single Pb atom on freestanding 1T-PtSe2 monolayer with one Se vacancy in the top Se layer, initial adsorption site, atom arriving from below by r²SCAN+rVV10 -> atoms-in-molecules (AIM) charge on Pb 0.86 e, Pb magnetic moment (Hirshfeld) 0.00 μ_B, total magnetization 0.0 μ_B, shortest lead–selenium distance 2.76 angstrom, shortest lead–platinum distance 2.88 angstrom
Pb adatom on a free-standing 1H-WS2 monolayer with a nearest-neighbour S divacancy in the top layer, initial adsorption site, atom arriving from below by r²SCAN+rVV10 -> atoms-in-molecules (AIM) charge on Pb 0.69 e, Pb magnetic moment (Hirshfeld) 0.68 μ_B, total magnetization 0.0 μ_B, shortest lead–sulfur distance 2.74 angstrom